First-principles data

At the PBEsol level, C (Fd-3m, #227) (under a constant hydrostatic tension of 2 GPa, in tension along [100], other stresses relaxed, stress and strain counted from the hydrostatic state) shows a true tensile stress σ at ε = 1% of 10.3 GPa, a true tensile stress σ at ε = 2.5% of 25.3 GPa, a true tensile stress σ at ε = 5% of 49.5 GPa, a true tensile stress σ at ε = 7.5% of 72.4 GPa, a true tensile stress σ at ε = 10% of 93.8 GPa and a true tensile stress σ at ε = 12.5% of 113.6 GPa.